As2Gd5IO10 [C2/m, monoclinic] / r2SCAN meta-GGA / rms displacement along one axis at 298 K (Gd): 0.072 Å / rms displacement along one axis at 298 K (As): 0.074 Å / rms displacement along one axis at 298 K (O): 0.091 Å / rms displacement along one axis at 298 K (I): 0.108 Å
S3VY [Pnma, orthorhombic] / r2SCAN meta-GGA / rms displacement along one axis at 298 K (Y): 0.093 Å / rms displacement along one axis at 298 K (V): 0.082 Å / rms displacement along one axis at 298 K (S): 0.087 Å
AsCrMnO6 [P42nm, tetragonal] / r2SCAN+U / rms displacement along one axis at 298 K (Mn): 0.049 Å / rms displacement along one axis at 298 K (Cr): 0.050 Å / rms displacement along one axis at 298 K (As): 0.048 Å / rms displacement along one axis at 298 K (O): 0.065 Å
chalcopyrite BeN2Sn / r2SCAN meta-GGA / rms displacement along one axis at 298 K (Be): 0.073 Å / rms displacement along one axis at 298 K (Sn): 0.059 Å / rms displacement along one axis at 298 K (N): 0.065 Å
InLaS3Zn [Pnma, orthorhombic] / r2SCAN meta-GGA / rms displacement along one axis at 298 K (La): 0.097 Å / rms displacement along one axis at 298 K (Zn): 0.119 Å / rms displacement along one axis at 298 K (In): 0.177 Å / rms displacement along one axis at 298 K (S): 0.105 Å
B6CdO18SnSr6 [R-3, rhombohedral] / r2SCAN meta-GGA / rms displacement along one axis at 298 K (Sr): 0.089 Å / rms displacement along one axis at 298 K (Cd): 0.084 Å / rms displacement along one axis at 298 K (Sn): 0.065 Å / rms displacement along one axis at 298 K (B): 0.080 Å / rms displacement along one axis at 298 K (O): 0.094 Å
4M-FSeY / r2SCAN meta-GGA / rms displacement along one axis at 298 K (Y): 0.092 Å / rms displacement along one axis at 298 K (Se): 0.097 Å / rms displacement along one axis at 298 K (F): 0.125 Å
Ag6CrO8Si [I41/amd, tetragonal] / r2SCAN meta-GGA / rms displacement along one axis at 298 K (Ag): 0.118 Å / rms displacement along one axis at 298 K (Cr): 0.091 Å / rms displacement along one axis at 298 K (Si): 0.086 Å / rms displacement along one axis at 298 K (O): 0.121 Å
B2Fe3U [P6/mmm, hexagonal] / r2SCAN meta-GGA / rms displacement along one axis at 298 K (U): 0.067 Å / rms displacement along one axis at 298 K (Fe): 0.071 Å / rms displacement along one axis at 298 K (B): 0.075 Å
AsI3 [R-3, rhombohedral] / r2SCAN+rVV10 / rms displacement along one axis at 298 K (As): 0.159 Å / rms displacement along one axis at 298 K (I): 0.162 Å
tetragonal LaVO4 [I41/amd] / r2SCAN meta-GGA / rms displacement along one axis at 298 K (La): 0.079 Å / rms displacement along one axis at 298 K (V): 0.078 Å / rms displacement along one axis at 298 K (O): 0.107 Å
MgO3Si post-perovskite / r2SCAN meta-GGA / rms displacement along one axis at 298 K (Mg): 0.078 Å / rms displacement along one axis at 298 K (Si): 0.051 Å / rms displacement along one axis at 298 K (O): 0.058 Å
BaMg4Mn6O15 [Im-3m, cubic] / r2SCAN+U / rms displacement along one axis at 298 K (Ba): 0.180 Å / rms displacement along one axis at 298 K (Mg): 0.072 Å / rms displacement along one axis at 298 K (Mn): 0.060 Å / rms displacement along one axis at 298 K (O): 0.080 Å
CoGa3 [P42/mnm, tetragonal] / r2SCAN meta-GGA / rms displacement along one axis at 298 K (Co): 0.067 Å / rms displacement along one axis at 298 K (Ga): 0.112 Å
OSZn2 [I-42d, tetragonal] / r2SCAN meta-GGA / rms displacement along one axis at 298 K (Zn): 0.096 Å / rms displacement along one axis at 298 K (O): 0.086 Å / rms displacement along one axis at 298 K (S): 0.089 Å
Gd3InN [Pm-3m] / r2SCAN meta-GGA / rms displacement along one axis at 298 K (Gd): 0.087 Å / rms displacement along one axis at 298 K (In): 0.088 Å / rms displacement along one axis at 298 K (N): 0.081 Å
InMoO4 [C2/c, monoclinic] / r2SCAN+U / rms displacement along one axis at 298 K (In): 0.073 Å / rms displacement along one axis at 298 K (Mo): 0.063 Å / rms displacement along one axis at 298 K (O): 0.083 Å
NiPtS4 [P2/m, monoclinic] / r2SCAN+rVV10 / rms displacement along one axis at 298 K (Ni): 0.081 Å / rms displacement along one axis at 298 K (Pt): 0.076 Å / rms displacement along one axis at 298 K (S): 0.089 Å
NASICON-type AgO12P3Ti2 / r2SCAN meta-GGA / rms displacement along one axis at 298 K (Ag): 0.238 Å / rms displacement along one axis at 298 K (Ti): 0.070 Å / rms displacement along one axis at 298 K (P): 0.071 Å / rms displacement along one axis at 298 K (O): 0.116 Å
BiK2LaTe4 [P2/m, monoclinic] / r2SCAN+rVV10 / rms displacement along one axis at 298 K (K): 0.146 Å / rms displacement along one axis at 298 K (La): 0.112 Å / rms displacement along one axis at 298 K (Bi): 0.126 Å / rms displacement along one axis at 298 K (Te): 0.114 Å
F6NiZr [R-3, rhombohedral] / r2SCAN+U / rms displacement along one axis at 298 K (Ni): 0.085 Å / rms displacement along one axis at 298 K (Zr): 0.082 Å / rms displacement along one axis at 298 K (F): 0.126 Å
MnO7P2Zn [P21/c, monoclinic] / r2SCAN+U / rms displacement along one axis at 298 K (Zn): 0.084 Å / rms displacement along one axis at 298 K (Mn): 0.082 Å / rms displacement along one axis at 298 K (P): 0.068 Å / rms displacement along one axis at 298 K (O): 0.095 Å
Ba2Sn [Pnma, orthorhombic] / r2SCAN meta-GGA / rms displacement along one axis at 298 K (Ba): 0.150 Å / rms displacement along one axis at 298 K (Sn): 0.140 Å
InPS4 [I-4, tetragonal] / r2SCAN meta-GGA / rms displacement along one axis at 298 K (In): 0.120 Å / rms displacement along one axis at 298 K (P): 0.107 Å / rms displacement along one axis at 298 K (S): 0.130 Å